Compound & System & Functional & Remark & Result \\
\hline
Q³ α-cristobalite SiO$_{2}$(101) surface (4.9 SiOH nm⁻²) & band of the antisymmetric C-H stretch of CH3 bonded to N (the lower in wavenumber of 2 such; 5 modes per cell) at the reacting site after the step O-H* + HfCp(NMe2)3 → O-Hf(C5H5)(NMe2)2* + HNMe2, A$_{cell}$ = 1.6 nm² & GGA-PBEsol & the product may have lower forms & mean length of the stretching bonds 1.110 Å \\
In-Ga-O in the amorphous phase (In:Ga at. ratio 3:1) & O atom (bonded to 4 In; 3.62 Å from the defect) at an O vacancy holding two H (charge 0; as two H on metals; the missing O was bonded to 3 In; nearest metals In at 1.9 Å, In at 2.1 Å, In at 2.1 Å, In at 3.7 Å and In at 3.7 Å) & HSE06 on r2SCAN geometries & such values missed their lab check; a learned potential made the glass & quadrupole coupling C_Q of ¹⁷O 3.20 MHz \\